the reaction AlH(N(CH3)2)2* → Al(N(CH3)2)2* + H* on Al-terminated NiAl(100) was studied in harmonic transition-state theory on r²SCAN+rVV10//rev-vdW-DF2 (remark: the same calculation in rev-vdW-DF2 missed its lab check on barriers), where its log10 of the forward rate constant in s⁻¹ at 200 °C equals 7.8, its log10 of the forward rate constant in s⁻¹ at 300 °C equals 8.7, its log10 of the forward rate constant in s⁻¹ at 400 °C equals 9.4, its log10(k_rev/s⁻¹) at 300 °C, per site at unit coverages equals 8.7 and its log10 γ at 300 °C, γ = reaction probability per gas-surface collision equals 0.0.

A C atom (in C6H5CoO; bonded to O and Co, and to 3 Ti of the surface) of the adsorbed product of the step CoCp(CO)2 → Co(C5H5)(CO)* + CO* on bare Ti(0001) (coverage 0.84 per nm²) was studied in r²SCAN+rVV10 (remark: the product may have lower forms), where its C-O bond distance equals 1.40 Å, its C-Co bond distance equals 1.88 Å, its shortest C–Ti_surf bond distance equals 2.05 Å, its d_max(C–Ti) to the surface equals 2.14 Å and its height above the topmost non-hydrogen atom of the adsorbate-free surface equals 1.2 Å.